{"formula": "ordered In0.25Ga0.25Al0.5N", "sg": "#160", "xc": "HISS", "calculated smallest direct gap [eV]": 2.950}
{"formula": "Pt2Ge", "sg": "#139", "xc": "LAK", "volume [Å³/atom]": 17}